{"compound": "wurtzite beryllium oxide", "space_group": "P63mc, No. 186", "system": "pair made of substitutional boron on the beryllium site and substitutional boron on the beryllium site, charge -2, atom: B with 2 O at 1.44 to 1.60 Å, 1 B at 1.53 Å and 1 Be at 2.09 Å, part of the defect", "method": "PBEsol ΔSCF on r²SCAN geometries", "remark": "such values missed their lab check, which had only other elements", "ΔEB(B 1s) relative to B_Be (q = +1) [eV]": -5.84}
{"compound": "h-boron nitride", "system": "pair made of a boron-on-nitrogen antisite defect and substitutional carbon on the nitrogen site, at the measured lattice, charge +3, atom: B with 1 C at 1.54 Å, 2 N at 1.54 to 1.57 Å and 1 B at 1.93 Å, part of the defect", "method": "HSE06 ΔSCF on r²SCAN geometries", "remark": "such values missed their lab check, which had only other elements", "B 1s core-level shift relative to the perfect crystal [eV]": 4.30}
{"compound": "bare β-Si3N4(0001)", "system": "B atom (in B2H5; bonded to 3 H and B, and to N of the surface; B-B 1.85 Å, B-surface N 1.59 Å) of reacted B2H6 (split into B2H5 (on N and Si) and H (on Si)), coverage 0.67 per nm²", "method": "PBEsol ΔSCF on r²SCAN+rVV10 geometries", "remark": "not checked against measurements; the surface is metastable, as it has a lower form; other products may be lower", "ΔEB(B 1s) relative to B coordinated by 4 H and one B in B2H6 gas [eV]": -1.24}